First-principles data

Ga2AlN3 (space group P3m1) by MACE-MPA-0+D3(BJ) (machine-learned potential) => volume 11 Å³/atom
CdPbSi2O7 (space group C2) by revPBE => volume 13 Å³/atom